Simulation summary

## Si dangling bond (backed by two Si and one O) with added H near the interface of La-doped HfO2/SiO2 on Si(001), 0.4 Å into the Si from interface 4, the lower (001) face of Si against SiO2
hybrid DFT (HSE06) results
remark: one site in one model; a lower structure may be missing; this method missed its lab check
E_b(H) at constant q = 0 (vs. free H atom, E_b > 0 means bound): 3.65 eV
H detachment energy to a free atom (electron chemical potential at the Si valence band top, positive if bound): 3.39 eV
hydrogen binding energy referenced to the free atom for a Fermi level in the middle of the silicon band gap (positive when bound): 3.65 eV
binding energy E_b with respect to a free H atom (E_F at the Si CBM, E_b > 0 if bound): 3.65 eV

## AlH2(CH3) on Al/Sc-terminated Al3Sc(111)
rev-vdW-DF2 results
remark: this method missed its lab check; some starts fell apart, so it may be short-lived
adsorption energy E_ads (negative = bound): -1.98 eV
formation energy relative to Al(s), CH4(g) and H2(g): -0.39 eV

## CF2* dissociation to CF* + F* at the (110) surface of tungsten
RPBE//rev-vdW-DF2 results
remark: not checked against measurements
reaction energy for separately adsorbed reactants and products: -2.46 eV

## a random fcc Au0.917Pd0.083 alloy
DFT (r2SCAN) results
average net atomic charge of Au from Bader analysis: -0.01 e
average net atomic charge of Pd from Bader analysis: 0.08 e